First-principles data

Task: estimate the PBEsol result for S substituting for O in ferroelectric LiNbO3 (R3c) (1 in 24).
Answer: substitution energy 4.1 eV

Task: estimate the PBEsol+D3 result for Pb substituting for Ga in Ga4NPAs2 (I-42m) (1 in 16) (remark: doubtful: it includes the strain energy of another functional's geometry).
Answer: substitution energy 1.9 eV

Q: What does HSE06+D3(BJ) give for a selenium dopant on an oxygen site (Se_{O}) in CdI2-type NiO2 (1 in 18) (remark: doubtful: it includes the strain energy of another functional's geometry)?
A: The substitution energy is 1.0 eV.

Task: estimate the PBEsol result for a zirconium dopant on a strontium site (Zr_{Sr}) (9-fold site) in Zn2MgSr5 (Fmmm, No. 69) (1 in 20).
Answer: substitution energy 1.5 eV

Q: What does r2SCAN give for a lithium dopant on a magnesium site (Li_{Mg}) (site 3 of 5) in ScMg15 (P-6m2, No. 187) (1 in 45)?
A: The substitution energy is 0.1 eV.

Task: estimate the HSE06 result for a silver dopant on a sodium site (Ag_{Na}) (site 1 of 2) in TlLiNa2Cl6 (R3, No. 146) (1 in 6).
Answer: substitution energy 2.7 eV

Q: What does HSE06 give for a lithium dopant on a gallium site (Li_{Ga}) (site 1 of 3) in Ga4PtIr3Sr2 (P-4m2, No. 115) (1 in 16)?
A: The substitution energy is 1.2 eV.

Q: What does r2SCAN give for an antimony dopant on a silicon site (Sb_{Si}) in Ag2AuSiSe4 (I-42m, No. 121) (1 in 4)?
A: The substitution energy is 1.0 eV.

Q: What does SOGGA11 give for a gallium dopant on an indium site (Ga_{In}) (next to 3 Bi, 6 In and 3 Sn) in BiSnIn3 (C2/m, No. 12) (1 in 18) (remark: doubtful: it includes the strain energy of another functional's geometry)?
A: The substitution energy is 0.3 eV.

Q: What does SevenNet-l3i5 (machine-learned potential) give for a potassium dopant on an yttrium site (K_{Y}) in YB6 (Pm-3m, No. 221) (1 in 4)?
A: The substitution energy is 1.7 eV.

Task: estimate the AM05 result for a cobalt dopant on a ruthenium site (Co_{Ru}) in GaRuMg2 (P63/mmc, No. 194) (1 in 8) (remark: doubtful: it includes the strain energy of another functional's geometry).
Answer: substitution energy 0.3 eV

Task: estimate the HSE06 result for Au substituting for Ir (next to 4 Ir, 6 Ta and 2 W) in Ta3WIr4 (Pmmm) (1 in 16).
Answer: substitution energy 1.4 eV